gas-phase dissociation WO2(OMe) → WO(OMe) + O / B2GP-PLYP-D3(BJ)//ωB97X-D3(BJ) (remark: not checked against measurements) / bond dissociation energy at 0 K: 7.42 eV
gas-phase dissociation Ir(hfac)(C2H4)2 → Ir(C2H4)2 + hfac, hfac: hexafluoroacetylacetonato / B2GP-PLYP-D3(BJ)//ωB97X-D3(BJ) (remark: not checked against measurements) / bond dissociation energy at 0 K: 4.40 eV
gas-phase dissociation GaCl3(NHMe2) → GaCl3 + HNMe2 / r2SCAN-D4//ωB97X-D3(BJ) (remark: not checked against measurements) / bond dissociation energy at 0 K: 1.62 eV
the gas-phase dissociation InMe2(iPr) → InMe(iPr) + CH3 / B2GP-PLYP-D3(BJ)//ωB97X-D3(BJ) (remark: not checked against measurements) / bond dissociation energy at 0 K: 2.58 eV
the gas-phase dissociation Ir(allyl) → Ir + allyl / PBE0-D3(BJ)//ωB97X-D3(BJ) (remark: not checked against measurements; includes a large, rough spin-orbit shift) / bond dissociation energy at 0 K: 3.00 eV
gas-phase dissociation MoOCl(NEt2) → MoCl(NEt2) + O / r2SCAN-D4//ωB97X-D3(BJ) (remark: not checked against measurements; a ground state's spin is unsure) / bond dissociation energy at 0 K: 6.64 eV
the gas-phase dissociation GaH2(NH2) → GaH(NH2) + H / B2GP-PLYP-D3(BJ)//ωB97X-D3(BJ) (remark: not checked against measurements) / bond dissociation energy at 0 K: 3.41 eV
gas-phase dissociation B(CH2SiMe3)Cl2 → B(CH2SiMe3)Cl + Cl / r2SCAN-D4//ωB97X-D3(BJ) (remark: not checked against measurements) / bond dissociation energy at 0 K: 5.08 eV
the gas-phase dissociation NbI → Nb + I / ωB97M-V//ωB97X-D3(BJ) (remark: not checked against measurements; includes a large, rough spin-orbit shift) / bond dissociation energy at 0 K: 3.10 eV
Sb(OH) + OH dissociation channel of the isolated Sb(OH)2 molecule / PBE0-D3(BJ)//ωB97X-D3(BJ) (remark: not checked against measurements) / bond dissociation energy at 0 K: 3.31 eV
the gas-phase dissociation GeMe3(CH2tBu) → GeMe2(CH2tBu) + CH3 / r2SCAN-D4//ωB97X-D3(BJ) (remark: not checked against measurements) / bond dissociation energy at 0 K: 3.10 eV
splitting of a free GeFBr molecule into neutral GeF and Br fragments / ωB97M-V//ωB97X-D3(BJ) (remark: not checked against measurements) / bond dissociation energy at 0 K: 3.52 eV
the gas-phase dissociation Ga(CF3)3 → Ga(CF3)2 + CF3 / r2SCAN-D4//ωB97X-D3(BJ) (remark: not checked against measurements) / bond dissociation energy at 0 K: 2.70 eV
gas-phase dissociation AlMe3(SMe2) → AlMe2(SMe2) + CH3 / ωB97M-V//ωB97X-D3(BJ) (remark: not checked against measurements) / bond dissociation energy at 0 K: 3.75 eV
splitting of a free CHF2OCH3 molecule into neutral CH3OCF2 and H fragments, parent molecule: difluoromethyl methyl ether / ωB97M-V//ωB97X-D3(BJ) (remark: not checked against measurements) / bond dissociation energy at 0 K: 4.40 eV
gas-phase dissociation TaCl(OMe) → TaCl + OCH3 / PBE0-D3(BJ)//ωB97X-D3(BJ) (remark: not checked against measurements; a ground state's spin is unsure) / bond dissociation energy at 0 K: 5.35 eV